Calculated properties

A Bi-for-Ge substitution in rhombohedral germanium telluride was studied in r2SCAN+rVV10 with HSE06 band edges (remark: a further charge may be stable; this method missed its lab check), where its upper limit of the stable charge-state range equals 1 e and its lowest stable charge state equals 0.00 e.
Within DD-PBE0 on HSE06 geometries, the complex formed by a Cu-for-Zn substitution and an O vacancy in zinc oxide (charge +2, spin 1/2, about Cs symmetry, nucleus: Cu with 3 O at 1.85 to 1.89 Å, part of the defect and with the most spin) is found to have a net spin within the atom's Voronoi cell of 0.718 electrons.
a 2-atom Cu cluster on a free monolayer of MoS2, with one top S in 16 missing (unreacted with the surface) was studied in HSE06+D3(BJ)//r2SCAN+rVV10 (remark: the same calculation in r2SCAN+rVV10 missed its lab check; only one of the forms has an atom in the vacancy; a much lower form may have been missed), where its energy of the heaped or upright form less the flat-lying form equals 2.14 eV.
Within ωB97X-D3(BJ), the transition state for the gas-phase protolysis reaction IrF₆ + CH₃OH → Ir(CH₃O)F₅ + HF (quartet path) is found to have a modulus of the imaginary frequency ω‡ of 158 cm⁻¹, a q_Hirshfeld (first reactant fragment) of -0.37 e and a net spin population on the first reactant fragment of 1.98.
Within ωB97M-V without VV10//ωB97X-D3(BJ), gaseous Ti(NH2)4 (name: tetraamidotitanium) is found to have a dipole moment μ of 0.00 D.
Within PBEsol, the band of the antisymmetric Si-C stretch of CH3 bonded to Si (mixed with the rock of CH3 bonded to Si; 2 modes per cell) at the reacting site after the step C-H* + SiMe3(NMe2) → C-SiMe3* + HNMe2 on H-terminated diamond(111) (one H per surface C atom) (0.9 nm² surface cell) (remark: not checked against measurements; the product may have lower forms; rough, from few k-points) is found to have an in-plane IR intensity per cell (x + y) of 43 km/mol.
Within r2SCAN+rVV10, a C atom (bonded to 3 H and N; C-N 1.44 Å) of intact adsorbed Al(NMe2)3 on clean (110) surface of NiAl (1.08 nm⁻² coverage) is found to have a bonded C–H distance of 1.10 Å and a height above the topmost non-hydrogen atom of the adsorbate-free surface of 3.3 Å.
Within transition-state theory on optB88-vdW//r2SCAN+rVV10, the reaction Hf(NMe2)4 → Hf(NMe2)3* + NMe2* (Hf(NMe2)4 = tetrakis(dimethylamido)hafnium) at a full inhibitor layer of butanethiol (bound by BuSH + OH* → C4H9S* + H2O; 4.1 per nm²), less one molecule per cell, on amorphous MoO₃ surface bearing 4.1 OH groups per square nanometer, a model of the native oxide on Mo metal (in-plane cell area 1.46 nm², pressure of the gas 10 Pa) (remark: not checked against measurements; from a constrained structure, not a true saddle; one patch of a glass that a learned potential made; with estimated vibrations) is found to have a log10(k/s⁻¹) from the adsorbed state at 250 °C of 4.6.
Within HSE06 on r2SCAN geometries, an O atom (bonded to 1 Ga and 2 Zn; 2.35 Å from the defect) at interstitial H (charge -1; as a hydroxyl; nearest metals Ga at 2.5 Å, Ga at 2.5 Å, Zn at 2.6 Å, Zn at 2.7 Å and Ga at 3.1 Å) in amorphous Ga-Zn-O with Ga:Zn = 2:1 (remark: such values missed their lab check; a learned potential made the glass; metals trap two of the electrons, and in HSE06 such forms are almost never as stable as charge +1; includes a lasting rearrangement of the glass; the sign means little, as η is near 1) is found to have a ¹⁷O C_Q of 4.87 MHz.
D022 Ni₃V (monocrystalline with (101) top facet, current flow in the plane of that facet and normal to [010], zero surface specularity) was studied in r2SCAN + a Boltzmann size-effect model (remark: not checked against measurements; its bulk resistivity comes from a calculation that missed its lab check), where its film resistivity ρ at t = 5 nm, T = 295 K equals 23.3 μΩ cm, its film resistivity ρ at t = 10 nm, T = 295 K equals 18.2 μΩ cm and its film resistivity ρ at t = 20 nm, T = 295 K equals 15.4 μΩ cm.
CH₂CCC on the (0001) surface of ruthenium was studied in optB88-vdW//rev-vdW-DF2 (remark: the same calculation in rev-vdW-DF2 missed its lab check), where its E_f (vs. CH₄(g), H₂(g)) equals 4.62 eV.
Within PBEsol ΔSCF on r2SCAN geometries, the complex formed by substitutional N and F in an interstitial position in silicon (charge 0, atom: N with 3 Si at 1.82 to 1.84 Å and 1 F at 2.34 Å, part of the defect) (remark: such values missed their lab check; one k-point can split like atoms by about 0.3 eV) is found to have a N 1s core-level binding energy shift relative to substitutional N on the Si site in charge state -1 of 0.28 eV.
Within LC-ωPBE-D3(BJ)/SMD//B3LYP-D4 with no outer waters, the conversion of aqueous [Cu(H₂O)₆]²⁺ to [Cu(C₆H₄N₃)(H₂O)₄]⁺ with uptake of one C₆H₄N₃⁻ and loss of 2 H₂O (ligand, in any protonation state: benzotriazole) (remark: the same calculation in ωB97M-V/SMD missed its lab check; the method's mean absolute error on like measurements is 8.8 log units) is found to have a base-10 logarithm of the binding constant K at 25 °C of 14.4.
Within r2SCAN+rVV10//rev-vdW-DF2, dissociation of adsorbed SiH₂Cl into adsorbed SiH₂ and an adsorbed Cl atom on Si-terminated PtSi(011) (axes b < a < c) (remark: the same calculation in rev-vdW-DF2 missed its lab check; no saddle, as the path falls straight to the products) is found to have a proposed-path barrier height above the adsorbed initial state of 0.37 eV.
Within ωB97M-V//r2SCAN+rVV10, the reaction Ga(CF3COO)2* + CF3COOH(g) → Ga(CF3COO)3* + H* (on O) at a top Ga atom (originally bonded to 3 O) on pristine β-Ga₂O₃(010) (1.37 nm² supercell) (remark: not checked against measurements; a state may be metastable; crowded by its periodic images; the surface is metastable, as it has a lower form) is found to have a reaction energy of the ligand uptake step of -2.00 eV.
Within transition-state theory on RPBE with r2SCAN+rVV10's prefactor, a single Mo adatom on the W(110) surface whose outermost layer is one-quarter Zn (remark: not checked against measurements; the added element's arrangement is assumed) is found to have a k_hop per path along the easiest direction (T = 25 °C) of 1.1e-16 s⁻¹, a k_hop per path along the easiest direction (T = 100 °C) of 5.9e-11 s⁻¹, a k_hop per path along the easiest direction (T = 250 °C) of 0.00020 s⁻¹ and a k_hop per path along the easiest direction (T = 400 °C) of 0.85 s⁻¹.
Within ωB97M-V/SMD//B3LYP-D4, the aqueous cleavage of the Ga-P bond of GaCl2(H2O)-PH2 (a cluster model of GaP) by HCl (3 further explicit waters, etchant at 1 mol/L, its parts already together, a path on which the metal first binds the new group) (remark: this method missed its lab check; the change with temperature is unreliable; the metal has fewer neighbors than in many solids, so may react far more easily than its film; the metal may hold too few waters; ωB97M-V's barriers on metals are below measured ones) is found to have a largest free energy barrier at 80 °C measured from the reactants or any preceding minimum of 48.8 kJ/mol and a log10 of the per-bond transition state theory rate in s⁻¹ at 80 °C with 1 M preformed etchant complex of 5.7.
A Zn atom (bonded to 4 O; 3.91 Å from the defect) at an O vacancy holding one H (charge +1; as H on metal; the missing O was bonded to 1 In, 1 Ga and 2 Zn; nearest metals In at 2.0 Å, Zn at 2.3 Å, Zn at 2.4 Å, Ga at 2.7 Å and Zn at 3.5 Å) in non-crystalline In–Ga–Zn oxide with [In]:[Ga]:[Zn] = 1:1:2 was studied in LAK on r2SCAN geometries (remark: such values missed their lab check; a learned potential made the glass; includes a lasting rearrangement of the glass), where its nuclear quadrupole coupling constant C_Q of ⁶⁷Zn equals 11.5 MHz.
a free pair of neutral lithium and rhodium atoms (lowest state identified, atoms colliding head-on, vs. initial relative kinetic energy) was studied in scalar-relativistic PBE0 (remark: not checked against measurements), where its minimum interatomic separation R_min in a collision at 1 eV equals 1.544 Å, its minimum interatomic separation R_min in a collision at 3 eV equals 1.380 Å, its minimum interatomic separation R_min in a collision at 10 eV equals 1.143 Å, its minimum interatomic separation R_min in a collision at 30 eV equals 0.932 Å, its minimum interatomic separation R_min in a collision at 100 eV equals 0.697 Å and its minimum interatomic separation R_min in a collision at 300 eV equals 0.4974 Å.
Within RPBE//rev-vdW-DF2, AlH₂F/γ-TiAl(110) (Al-terminated) (remark: the same calculation in rev-vdW-DF2 missed its lab check; a bond is so stretched that an adsorbate may be little more than its pieces) is found to have an adsorbate binding energy (negative = attractive) of -1.54 eV and a formation energy E_f with respect to solid aluminum and gaseous HF and H₂ of -1.96 eV.
An O atom (bonded to 2 In and 2 Zn; to 2 In and 1 Zn without the defect; 2.94 Å from the defect) at an O vacancy (charge 0; the missing O was bonded to 2 In and 1 Ga; nearest metals Ga at 1.6 Å, In at 1.9 Å, In at 2.6 Å, Zn at 2.7 Å and Zn at 2.9 Å) in amorphous In-Ga-Zn oxide (In:Ga:Zn = 2:1:1) was studied in r2SCAN (remark: not checked against measurements; a learned potential made the glass; with the core hole its sign may differ), where its O 1s binding energy shift in the initial-state approximation, relative to the O mean in the pristine film equals -0.11 eV and its initial-state O 1s core-level binding energy shift relative to the same atom in the defect-free structure equals 0.05 eV.
amorphous TiSi2O6 (over 5 cells of 108 atoms) was studied in PBE0-D3(BJ) on r2SCAN+rVV10 geometries (remark: a learned potential made the glass), where its theoretical median band gap Eg at Γ (band tails included) equals 5.78 eV.
non-crystalline In–Ga–Zn oxide with [In]:[Ga]:[Zn] = 3:1:1 (pristine, quenched model 4) was studied in LAK ΔSCF on r2SCAN geometries (remark: such values missed their lab check; a learned potential made the glass), where its offset of the average oxygen 1s minus indium 3d binding-energy difference from the crystalline In₂O₃ value equals 0.04 eV, its offset of the mean oxygen 1s minus gallium 2p binding-energy difference from the crystalline beta-Ga₂O₃ value equals -0.43 eV and its offset of the average oxygen 1s minus zinc 2p binding-energy difference from the crystalline ZnO value equals -0.38 eV.
Within B2GP-PLYP-D3(BJ)//ωB97X-D3(BJ), gaseous HfF4(NH3) (name: amminetetrafluorohafnium) (remark: not checked against measurements; the ion is at best metastable; a dipole-bound anion wouldn't show in this basis) is found to have an EA_ad (anion is a loosely bound fragment complex) of -0.41 eV.